Computed values

When the aqueous-phase oxidation of SiH₂(SiH₃)-SiH₃ (a model cluster for silicon) by ClO⁻ at the Si-Si bond (3 additional explicit water molecules, 1 M etchant, stepwise oxidation) is calculated with LC-ωPBE-D3(BJ)/SMD//B3LYP-D4 (remark: this method missed its lab check), the Gibbs energy of the reactant complex relative to the separated reactants (25 °C) is 44.3 kJ/mol, the Gibbs energy of the first transition state relative to the separated reactants (Si-O forms, 25 °C) is 57.3 kJ/mol, the Gibbs energy of the intermediate relative to the separated reactants (adduct, 25 °C) is 53.4 kJ/mol, the Gibbs energy of the second transition state relative to the separated reactants (Si-O forms, Si-Si breaks and O-Cl breaks, 25 °C) is 81.4 kJ/mol and the Gibbs energy of the product complex relative to the separated reactants (25 °C) is -432.3 kJ/mol. We ran ωB97M-V/SMD//B3LYP-D4 on the aqueous hydrolysis of the Si-N bond of Si(NHSiH₃)₃-NH₂ (Si3N4 cluster model) assisted by F⁻ (associative pathway, 3 additional explicit waters, etchant concentration 1 mol/L) (remark: this method missed its lab check) and found that its Gibbs energy of the reactant complex relative to the separated reactants (25 °C) is 23.2 kJ/mol, its Gibbs energy of the first transition state relative to the separated reactants (Si-O forms, 25 °C) is 103.9 kJ/mol, its Gibbs energy of the intermediate relative to the separated reactants (adduct, 25 °C) is 10.2 kJ/mol and its Gibbs energy of the product complex relative to the separated reactants (25 °C) is -29.1 kJ/mol. We ran ωB97M-V/C-PCM//B3LYP-D4 on aqueous Si–N bond cleavage in SiF₃-NHSiH₃ (Si3N4 cluster model) by H2O with the assistance of H₂SO₄ (3 additional explicit water molecules, 1 M preassociated etchant, associative pathway) (remark: this method missed its lab check) and found that its Gibbs energy of the reactant complex relative to the separated reactants (25 °C) is 22.8 kJ/mol, its Gibbs energy of the first transition state relative to the separated reactants (Si-O forms, 25 °C) is 46.8 kJ/mol, its Gibbs energy of the first intermediate relative to the separated reactants (adduct, 25 °C) is 27.9 kJ/mol, its Gibbs energy of the second transition state relative to the separated reactants (H transfer, 25 °C) is 28.1 kJ/mol, its Gibbs energy of the second intermediate relative to the separated reactants (adduct, 25 °C) is 14.6 kJ/mol and its Gibbs energy of the third transition state relative to the separated reactants (Si-O forms, 25 °C) is 20.2 kJ/mol. We ran r2SCAN-D4/SMD//B3LYP-D4 on the aqueous cleavage of the Si-Ge bond of SiH(GeH3)(SiH3)-GeH3 (a cluster model of SiGe) by HF (3 further explicit waters, etchant at 1 mol/L, associative path) (remark: this method missed its lab check) and found that its Gibbs energy of the reactant complex relative to the separated reactants (25 °C) is 28.2 kJ/mol, its Gibbs energy of the first intermediate relative to the separated reactants (adduct, 25 °C) is 78.7 kJ/mol, its Gibbs energy of the second transition state relative to the separated reactants (Si-Ge breaks, 25 °C) is 107.7 kJ/mol, its Gibbs energy of the second intermediate relative to the separated reactants (with the bond broken and a new group on the center, 25 °C) is 100.4 kJ/mol and its Gibbs energy of the product complex relative to the separated reactants (25 °C) is -8.6 kJ/mol. When the aqueous oxidation of the Si-Si bond of SiH-Si at a corner of a ten-atom cage cut from silicon and capped with H, as on a (111) face (a cluster model of silicon) by H2O2 (concerted oxidation with 3 additional explicit waters, etchant concentration 1 mol L⁻¹) is calculated with ωB97M-V/C-PCM//B3LYP-D4 (remark: this method missed its lab check), the Gibbs energy of the reactant complex relative to the separated reactants (25 °C) is 39.4 kJ/mol, the Gibbs energy of the transition state relative to the separated reactants (2 Si-O bonds form, Si-Si breaks and O-O breaks, 25 °C) is 130.4 kJ/mol and the Gibbs energy of the product complex relative to the separated reactants (25 °C) is -437.2 kJ/mol. We ran LC-ωPBE-D3(BJ)/SMD//B3LYP-D4 on the cleavage of the Si–H bond in Si(SiH₃)(OH)₂-H (Si cluster model) by aqueous HF₂⁻ (associative pathway, 3 additional explicit waters, etchant concentration 1 mol/L) (remark: this method missed its lab check) and found that its Gibbs energy of the reactant complex relative to the separated reactants (25 °C) is 11.0 kJ/mol, its Gibbs energy of the first transition state relative to the separated reactants (Si-F forms, 25 °C) is 53.4 kJ/mol, its Gibbs energy of the intermediate relative to the separated reactants (adduct, 25 °C) is 30.4 kJ/mol, its Gibbs energy of the second transition state relative to the separated reactants (Si-H breaks and H transfer, 25 °C) is 55.7 kJ/mol and its Gibbs energy of the product complex relative to the separated reactants (25 °C) is -78.1 kJ/mol. When the breaking of the Si-O bond in a cluster model of SiO₂, Si(OSiH₃)F₂-OSiH₃, on reaction with NH₃ in the aqueous phase (associative pathway, 3 additional explicit waters, etchant concentration 1 mol/L) is calculated with PBE0-D3(BJ)/SMD//B3LYP-D4 (remark: this method missed its lab check), the Gibbs energy of the reactant complex relative to the separated reactants (25 °C) is 35.6 kJ/mol, the Gibbs energy of the first transition state relative to the separated reactants (Si-N forms, 25 °C) is 52.1 kJ/mol, the Gibbs energy of the first intermediate relative to the separated reactants (adduct, 25 °C) is 18.5 kJ/mol, the Gibbs energy of the second transition state relative to the separated reactants (Si-O forms, 25 °C) is 44.1 kJ/mol, the Gibbs energy of the second intermediate relative to the separated reactants (adduct, 25 °C) is 27.7 kJ/mol and the Gibbs energy of the third transition state relative to the separated reactants (3 H transfers, 25 °C) is 48.9 kJ/mol. We ran ωB97M-V/C-PCM//B3LYP-D4 on H₂PO₄⁻ attack in water that cleaves the Ge–O bond of Ge(OH)₃-OSiH₃ (a molecular model of SiGe oxide) (associative pathway, 3 additional explicit waters, etchant concentration 1 mol/L) (remark: this method missed its lab check) and found that its Gibbs energy of the reactant complex relative to the separated reactants (25 °C) is -4.3 kJ/mol, its Gibbs energy of the first transition state relative to the separated reactants (Ge-O forms, 25 °C) is 13.1 kJ/mol, its Gibbs energy of the intermediate relative to the separated reactants (adduct, 25 °C) is -3.2 kJ/mol, its Gibbs energy of the second transition state relative to the separated reactants (Ge-O breaks and H transfer, 25 °C) is 19.6 kJ/mol and its Gibbs energy of the product complex relative to the separated reactants (25 °C) is 6.0 kJ/mol. When aqueous Si-N bond scission in Si(OH)₃-NHSiH₃ (a cluster representing silicon nitride) by H₃PO₄ in the presence of H₃O⁺ (3 additional explicit water molecules, 1 M preassociated etchant, associative pathway) is calculated with PBE0-D3(BJ)/SMD//B3LYP-D4 (remark: this method missed its lab check), the Gibbs energy of the reactant complex relative to the separated reactants (25 °C) is -1.6 kJ/mol, the Gibbs energy of the first transition state relative to the separated reactants (Si-O forms, 25 °C) is 28.2 kJ/mol, the Gibbs energy of the intermediate relative to the separated reactants (adduct, 25 °C) is -7.2 kJ/mol, the Gibbs energy of the second transition state relative to the separated reactants (Si-N breaks, 25 °C) is 10.6 kJ/mol and the Gibbs energy of the product complex relative to the separated reactants (25 °C) is -57.8 kJ/mol. When Ge-Ge bond cleavage in GeHF₂-GeH₃ (a cluster model of germanium) by HF₂⁻ in aqueous solution (associative pathway, 3 additional explicit waters, etchant concentration 1 mol/L) is calculated with ωB97M-V/C-PCM//B3LYP-D4 (remark: this method missed its lab check), the Gibbs energy of the reactant complex relative to the separated reactants (25 °C) is 15.2 kJ/mol, the Gibbs energy of the first intermediate relative to the separated reactants (adduct, 25 °C) is 7.9 kJ/mol, the Gibbs energy of the second intermediate relative to the separated reactants (adduct, 25 °C) is 59.7 kJ/mol, the Gibbs energy of the third transition state relative to the separated reactants (Ge-Ge breaks, 25 °C) is 128.3 kJ/mol, the Gibbs energy of the third intermediate relative to the separated reactants (with the bond broken and a new group on the center, 25 °C) is 100.0 kJ/mol and the Gibbs energy of the fourth transition state relative to the separated reactants (2 H transfers, 25 °C) is 111.9 kJ/mol. We ran ωB97M-V/SMD//B3LYP-D4 on Si–Si bond scission by HF₂⁻ in water for the silicon model cluster Si(SiH₃)₂(OH)–SiH₃ (associative pathway, 3 additional explicit waters, etchant concentration 1 mol/L) (remark: this method missed its lab check) and found that its Gibbs energy of the reactant complex relative to the separated reactants (25 °C) is 18.2 kJ/mol, its Gibbs energy of the first transition state relative to the separated reactants (Si-F forms, 25 °C) is 54.7 kJ/mol, its Gibbs energy of the first intermediate relative to the separated reactants (adduct, 25 °C) is 37.8 kJ/mol, its Gibbs energy of the second intermediate relative to the separated reactants (with the bond broken and a new group on the center, 25 °C) is 60.8 kJ/mol, its Gibbs energy of the third transition state relative to the separated reactants (2 H transfers, 25 °C) is 67.9 kJ/mol and its Gibbs energy of the product complex relative to the separated reactants (25 °C) is -95.4 kJ/mol. When the aqueous GeH₂(SiH₃)-SiH₃ + F⁻ reaction (Ge–Si cleavage, SiGe cluster model) (explicit solvation by 3 extra waters, 1 molar etchant, direct channel, not via an adduct) is calculated with ωB97M-V/C-PCM//B3LYP-D4 (remark: this method missed its lab check), the Gibbs energy of the reactant complex relative to the separated reactants (25 °C) is 43.6 kJ/mol, the Gibbs energy of the first transition state relative to the separated reactants (Ge-F forms, Ge-O forms and Ge-Si breaks, 25 °C) is 164.7 kJ/mol, the Gibbs energy of the intermediate relative to the separated reactants (with the bond broken and a new group on the center, 25 °C) is 154.7 kJ/mol, the Gibbs energy of the second transition state relative to the separated reactants (H transfer, 25 °C) is 160.9 kJ/mol and the Gibbs energy of the product complex relative to the separated reactants (25 °C) is 55.9 kJ/mol.